Computed values

| crystal | symmetry | method | result |
|---|---|---|---|
| orthorhombic RuPdGa2 | Pmma | r2SCAN | B_0 186 GPa |
| cubic Na3LaMo4O12 | Im-3 | r2SCAN | enthalpy of formation -2.37 eV/atom |